{"formula": "a single Au adatom at a close-packed step of Nb(110)", "xc": "transition-state theory on RPBE with PBEsol's prefactor", "remark": "the same calculation in r2SCAN+rVV10 missed its lab check on barriers; the slab's magnetism may be an artefact", "terrace hopping rate per path at 25 °C [s⁻¹]": 4e+06, "terrace hopping rate per path at 100 °C [s⁻¹]": 4.7e+07, "terrace hopping rate per path at 250 °C [s⁻¹]": 7.8e+08, "terrace hopping rate per path at 400 °C [s⁻¹]": 3.7e+09}
{"formula": "NH/TiN(111) (1 ML, bulk-continuation N sites)", "case": "Al atom (in C2H6Al; bonded to 2 C, and to 2 N of the surface) of the adsorbed product of the step N-H* + AlMe3 → N-AlMe2* + CH4, adsorbed at a surface density of 1.08 × 10¹⁴ per cm²", "xc": "PBEsol ΔSCF on r2SCAN+rVV10 geometries", "remark": "not checked against measurements; an idealized termination; the product may have lower forms", "core-level Al 2p3/2 binding-energy shift (relative to Al bonded to 3 C in gaseous AlMe3, after adding the adsorbate-free surface's work function) [eV]": -3.84}
{"formula": "bare AlN(10-10)", "case": "surface Al atom (bonded to H and 3 N; 0.1 Å below the adsorbate-free surface's top heavy atom) beside intact adsorbed SiH3(NMe2), coverage 1.08 per nm²", "xc": "r2SCAN on r2SCAN+rVV10 geometries", "remark": "at best metastable, as a reacted form is lower", "Al Bader charge (ground state) [e]": 2.36, "Bader charge of Al with the core hole (hole charge included) [e]": 2.58}
{"formula": "HfF4(100)", "case": "ligand transfer F* + SiCl4 → Cl* + SiFCl3, which hands Cl to a top Hf atom (originally bonded to 6 F; already with 2 Cl in place of as many F), 1.52 nm² cell", "xc": "transition-state theory on rev-vdW-DF2//r2SCAN+rVV10", "remark": "r2SCAN+rVV10 missed its lab check on barriers", "base-10 logarithm of the forward rate per unoccupied site in s⁻¹, from the gas at 1 Torr, 150 °C": -14.4, "base-10 logarithm of the forward rate per unoccupied site in s⁻¹, from the gas at 1 Torr, 250 °C": -11.6, "base-10 logarithm of the forward rate per unoccupied site in s⁻¹, from the gas at 1 Torr, 350 °C": -9.7, "log10(k/s⁻¹) from the adsorbed state at 150 °C": -6.2, "log10(k/s⁻¹) from the adsorbed state at 250 °C": -3.0, "log10(k/s⁻¹) from the adsorbed state at 350 °C": -0.8}
{"formula": "aqueous oxidation of the Si-Si bond of Si(OH)3-SiH2PH2 (a cluster model of phosphorus-doped silicon) by H2O2", "case": "3 additional explicit water molecules, 1 M etchant, stepwise oxidation", "xc": "ωB97M-V/C-PCM//B3LYP-D4", "remark": "this method missed its lab check", "Gibbs energy of activation at 25 °C taken as the largest increase from the reactants or any preceding minimum [kJ/mol]": 98.9, "log10 of the Eyring rate constant per bond (s⁻¹) at 25 °C and 1 M etchant": -4.5}
{"formula": "zinc-blende GaP", "sg": "#216", "case": "interstitial H (H(i)), overall spin moment 1 μB when the defect charge is 0, 0 μB when it is -1, metastable arrangement when it is -1", "xc": "DD-r2SCAN + one-dimensional multiphonon theory with HSE06 coupling", "remark": "one charge is never the lowest (negative U); from an extrapolated curve; such values missed their lab check badly, and real capture can be far faster", "σn (direct multiphonon, 300 K, q = 0) [cm²]": 1.6e-17}
{"formula": "a-In–Ga–Zn–O with cation ratio In:Ga:Zn = 3:1:2", "case": "O atom (of a hydroxyl; neighbours Ga at 1.86 Å (which has 5 O), In at 2.11 Å (6 O); H at 1.015 Å; 1.01 Å from the defect) at interstitial H (charge +1; as a hydroxyl; nearest metals Ga at 2.3 Å, In at 2.7 Å, In at 2.7 Å, In at 2.9 Å and In at 2.9 Å), 1 eV smearing, energy calibration from the experimental ZnO peak position", "xc": "LAK with a full core hole on r2SCAN geometries", "remark": "not checked against measurements; a learned potential made the glass; includes a lasting rearrangement of the glass", "σ_abs at the only O K-edge peak [Mb]": 1.20}
{"formula": "alpha-quartz SiO2", "sg": "#154", "case": "Tc dopant on a Si site (Tc(Si)), charge +1, spin 1, about C2 symmetry, nucleus: Tc with 4 O at 1.80 Å, part of the defect and with the most spin", "xc": "DD-PBE0 on HSE06 geometries", "net unpaired spin inside the atomic Voronoi polyhedron [electrons]": 1.431}
{"formula": "a shorted capacitor of polar (Pca21) Hf0.5Zr0.5O2 (001) between Si-ended CoSi2(001) electrodes", "case": "8 cation planes thick, ordered alloy, fluorite-type CoSi2 strained to fit the film, abrupt single-domain model, polarization counted from cubic fluorite, with 1/2 N added for each outermost cation at its top interface", "xc": "TASK on r2SCAN+rVV10 geometries", "remark": "not checked against measurements; the electrode is strained by up to 5.1%; such voltages were far off in lab checks, mostly with the wrong sign", "V_built-in (top-electrode minus bottom-electrode electron barrier, zero electric displacement) [V]": -0.47}
{"formula": "monoclinic HfO2", "sg": "P21/c", "case": "Ba on Hf's site next to Ti on Hf's site, charge -3, spin 1/2, about C1 symmetry, nucleus: O with 3 Hf at 2.00 to 2.18 Å, 2.96 Å from the atom with the most spin", "xc": "r2SCAN on HSE06 geometries", "electric quadrupole interaction constant eQV_zz/h of O-17 [MHz]": 3.00, "net unpaired spin inside the atomic Voronoi polyhedron [electrons]": 0.008}
{"formula": "amorphous indium zinc oxide with an atomic In:Zn ratio of 2:1", "case": "O atom (bonded to 3 In and 1 Zn; 3.17 Å from the defect) at an O vacancy (charge 0; the missing O was bonded to 3 In and 1 Zn; nearest metals In at 1.6 Å, Zn at 1.8 Å, In at 2.0 Å, In at 2.9 Å and In at 3.7 Å)", "xc": "r2SCAN", "remark": "not checked against measurements; a learned potential made the glass; includes a lasting rearrangement of the glass; with the core hole its sign may differ", "ΔEB(O 1s, initial state) with respect to the pristine-film O average [eV]": 0.27, "initial-state ΔBE(O 1s) vs. the same atom without the defect [eV]": 0.32}
{"formula": "reaction Ni(acac)2* → Ni(CH3C(O)CHC(CH2)O)(acac)* + H* on Al-terminated Ni2Al3(10-11)", "case": "acac: acetylacetonate", "xc": "harmonic transition-state theory on optB88-vdW//rev-vdW-DF2", "remark": "the same calculation in rev-vdW-DF2 missed its lab check on barriers", "log10 k_fwd (s⁻¹) at 200 °C": 5.0, "log10 k_fwd (s⁻¹) at 300 °C": 6.3, "log10 k_fwd (s⁻¹) at 400 °C": 7.2, "base-10 logarithm of the per-site reverse rate constant in s⁻¹ at 300 °C and unit coverages": 4.5, "log10 of the reactive sticking coefficient at 300 °C": 0.0}